Simulation summary

rutile-type IrO2, (001) surface plane, slab thickness = 4.7 Å by DFT (PBEsol) -> work function Φ 4.85 eV
Si3CGe2 [P3m1], (11-20) surface, 7.3 Å film by DFT (PBE) -> work function Φ 4.64 eV